Mn2VCo4Ga (Amm2) by SevenNet-l3i5 (machine-learned potential) (remark: doubtful: it relaxed to a cell whose proportions differ from the given one's by over 8%) → E_form -0.17 eV atom⁻¹
VMoSi4 (Cmme) by PET-OMat-S (machine-learned potential) → E_form -0.45 eV atom⁻¹
Ag₄Cu (C2/c, monoclinic) by DFT-LDA (remark: doubtful: it includes the strain energy of another functional's geometry) → E_form 0.10 eV atom⁻¹
Ge₈Ni₃Pt₅Si₈ (I4/mmm, tetragonal) by DFT (PBEsol) → E_form -0.39 eV atom⁻¹
AgAu₆In₃ (P2₁/m, monoclinic) by r2SCAN+SOC (remark: doubtful: it includes the strain energy of another functional's geometry) → E_form -0.17 eV atom⁻¹
Ni₃PdSc₃Ti (C2/c, monoclinic) by PET-OMat-S (machine-learned potential) → E_form -0.52 eV atom⁻¹
Hf₄NO (P2₁/c, monoclinic) by r2SCAN meta-GGA → E_form -1.62 eV atom⁻¹
AsO₂ (arsenic dioxide) (Pnma, orthorhombic), sheet, 1 layer by rev-vdW-DF2 → E_form -1.07 eV atom⁻¹
BrCl₂CsPb (P4/mbm, tetragonal) by r2SCAN meta-GGA → E_form -1.73 eV atom⁻¹
Au₂GaMn (Fm-3m, cubic) by WC (remark: doubtful: it includes the strain energy of another functional's geometry) → E_form -0.12 eV atom⁻¹
α-nickel molybdate by vdW-DF-cx (remark: doubtful: it includes the strain energy of another functional's geometry) → E_form -1.75 eV atom⁻¹; vs measured: formation enthalpy = -251.3 kcal/mol (298 K)
Cu₃SbTe₄ (I-42m, tetragonal) by HSE06 hybrid DFT (remark: doubtful: it includes the strain energy of another functional's geometry) → E_form -0.16 eV atom⁻¹